Calculated properties

Within r2SCAN, HfSi2 on Si(110), with segregated Se is found to have an interface energy of 0.95 J/m².